Computed values

## TiRhP (F-43m)
DD-RSH-CAM results
computed energy gap: 1.58 eV

## C1 Hf1 N1 Zr1 (P3m1), (11-20) facet, thickness t = 4.8 Å
DFT (r2SCAN) results
avg. NN distance rNN: 2.124 Å
film thickness t from the outermost nuclear positions: 3.200 Å
minimum nearest-neighbour distance: 2.041 Å

## C1 Ge4 Si5 (I-4)
PET-MAD-S 1.6 (machine-learned potential) results
atomic volume: 18.5 Å³ per atom

## Cu1 Pd3 Pt2 (P4/mmm), (101) facet, thickness t = 10.7 Å
DFT (r2SCAN) results
avg. NN distance rNN: 2.617 Å
film thickness t from the outermost nuclear positions: 9.677 Å
minimum nearest-neighbour distance: 2.548 Å

## B4 Cr1 Fe1 Nb4 (P4/m)
OFR2 results
N(E) within ~0.4 eV of EF: 0.386 states/eV per atom
degree of spin polarisation around EF: 16.69 %
largest on-site spin moment: 1.865 μB
enthalpy of mixing ΔH_mix from the P4/mbm end members Nb₂FeB₂ and Nb₂CrB₂: -4.754 meV atom⁻¹

## Cu1 In1 Ni2 (I4/mmm), (100) facet, thickness t = 5.8 Å
MS1 results
work function Φ: 4.43 eV

## Al3 Ir2 Mn1 (P4/mmm), (101) facet, thickness t = 11.2 Å
hybrid DFT (HSE06) results
remark: doubtful: it includes the strain energy of another functional's geometry
E_surf: 2.27 J/m²

## Cu1 Ir1 S2 (P2₁/m), Sn-for-Ir substitution, 1 out of 8
r²SCAN+D3(BJ)-ATM results
energy of substitution: 0.45 eV

## B1 In1 Ni1 Rh2 (P4/mmm), neutral In vacancy, 30-atom supercell, referenced to the pure elements
PET-OMAD-S (machine-learned potential) results
energy of formation: 3.44 eV

## Ga7 P4 Sb3 (Cm), neutral Sb vacancy (site 2 of 3), 42-site supercell
hybrid DFT (HSE06) results
remark: doubtful
net spin magnetization integrated over the cell: 1 μB

## Ag2InBS4 (I-4), (100) surface, 11.1 Å film
HISS results
electron affinity: 3.27 eV

## ordered V₃W₀.₅Mo₀.₅ (Amm2), Ta-for-Mo substitution, 1 out of 4
DFT (PBEsol) results
energy of substitution: 0.46 eV

## S2 Se2 Sn1 Zr1 (C2/m), 2D sheet, layer count 1
r²SCAN+D3(BJ) results
electron affinity: 6.19 eV

## Ni1 Pd2 Si4 (C2/m)
DFT-LDA results
remark: doubtful: it includes the strain energy of another functional's geometry
E_form: -0.43 eV per atom

## Br5 Pb2 Rb1 (I4/mcm), neutral Pb vacancy, 32-atom supercell, referenced to the pure elements
r²SCAN+rVV10 results
energy of formation: 4.44 eV

## Hf2Ni2Ga (P4/mbm)
DFT (PBEsol) results
atomic volume: 15.4 Å³ per atom

## full-Heusler TiMn₂Al, (110) facet, thickness t = 8.3 Å
PET-OMat-S (machine-learned potential) results
E_surf: 2.06 J/m²

## As1 Np1 S1 (P4/nmm), (100) facet, thickness t = 7.6 Å
DFT-LDA results
remark: doubtful
N(E) within ~0.2 eV of EF: 2.332 states/eV per atom

## Fe2 O6 Pb1 Sn1 (Pmn2₁), (110) facet, thickness t = 8.9 Å
DFT (r2SCAN) results
remark: not the ground state; doubtful: it includes the strain energy of another functional's geometry
E_surf: 0.83 J/m²

## Ni3 Pt1 S4 (Fmmm)
PET-OMat-S (machine-learned potential) results
E_form: -0.36 eV per atom

## LiMgN (F-43m)
hybrid DFT (HSE06) results
E_form: -0.67 eV per atom

## K1 La1 O6 Zr2 (I-42m)
MACE-MPA-0 (machine-learned potential) results
highest Γ-point phonon frequency of the simulation cell: 724.5 cm⁻¹

## Pd1 Pt8, (110)-cut slab, roughly 12 Å in thickness, a {100} face of the cubic parent, outermost platinum substituted with nickel
HSE12s results
N(E) within ~0.2 eV of EF: 0.479 states/eV per atom
degree of spin polarisation around EF: -45.96 %
largest on-site spin moment: 1.672 μB

## In1 Mn1 Sn1 (P4/mbm)
DFT (r2SCAN) results
net spin moment: 0.90 μ_B/atom

## ordered BaIn₀.₅Ga₃.₅ (P-4m2), neutral O interstitial, 30-atom supercell, referenced to the pure elements
MACE-MPA-0 (machine-learned potential) results
energy of formation: -2.91 eV

## Au5 Fe1 Pd6 (Cmmm), (010) facet, thickness t = 11.9 Å
DFT (PBEsol) results
net spin moment: 0.37 μ_B/atom

## Al4 Fe1 Y1 (Pmma)
DFT (r2SCAN) results
lattice parameter a: 7.594 Å
lattice parameter b: 3.996 Å
lattice parameter c: 6.703 Å
ρ_calc: 4.126 g cm⁻³
avg. NN distance rNN: 2.505 Å
minimum nearest-neighbour distance: 2.292 Å

## Ti13Ni2 (P-1), Mo substituting for Ti (next to 3 Ni and 11 Ti), 7.69% Mo
hybrid DFT (HSE06) results
N(E) within ~0.4 eV of EF: 0.686 states/eV per atom

## Ba2 Cu1 N2 (I4/mmm), Rb-for-Ba substitution, 1 out of 10
DFT (r2SCAN) results
lattice parameter a: 4.053 Å
lattice parameter c: 13.05 Å
average distance from the impurity site to the 5 nearest atoms: 3.039 Å
ΔV/V (per-atom volumes): 0.423 %

## Cr3 V1 W2 (P4/mmm), (110) facet, thickness t = 6.3 Å
DFT (r2SCAN) results
N(E) within ~0.2 eV of EF: 1.122 states/eV per atom

## HfSSe (P21/m), sheet, 2 layers
HSE06+D3(BJ) results
absorptance of the freestanding film at 589 nm: 0.846 %
absorptance of the freestanding film at 193 nm: 25.79 %

## S2 Si1 Sn1 Te2 (P2₁)
MS0 results
50th-percentile optical transition energy: 4.951 eV